DFT results

PET-OMat-S (machine-learned potential) predicts that Pr2Ni2I (space group P6_3/mmc, hexagonal) has a V/N of 25.7 Å³/atom.
LDA predicts that Pd5PtGe3 (space group Amm2, orthorhombic) has a mass per unit volume of 12.04 g/cc, an average nearest-neighbor distance ⟨d_NN⟩ of 2.495 Å, an a of 3.406 Å, a lattice constant b of 11.48 Å, a c of 6.665 Å and a Pd–neighbour distance averaged over the 4 closest atoms of 2.540 Å.